{"compound": "monoclinic hafnium oxide", "system": "Ti–N complex (Ti(Hf)–N(i)), charge +2, spin 1/2, about C1 symmetry, nucleus: O with 1 N at 1.36 Å, 1 Ti at 2.22 Å and 2 Hf at 2.29 to 2.40 Å, 1.36 Å from the atom with the most spin", "method": "DD-PBE0 on HSE06 geometries", "isotropic hyperfine parameter a for ¹⁷O [MHz]": -13.9, "anisotropic part b of the ¹⁷O hyperfine interaction (A∥ = a_iso + 2b) [MHz]": -22.3, "electric quadrupole interaction constant eQV_zz/h of O-17 [MHz]": -11.6, "N↑ − N↓ in the atom's Voronoi cell [electrons]": 0.116}
{"compound": "zinc-blende ZnSe", "space_group": "F-43m", "system": "Nb on Zn's site", "method": "DFT-HSE06", "remark": "less sure for a partly filled d or f shell; a charge may not be stable; the host's gap may be too narrow", "trap level Et − Ev (3+/2+) [eV]": 0.03, "trap depth Ec − Et (3+/2+) [eV]": 2.39}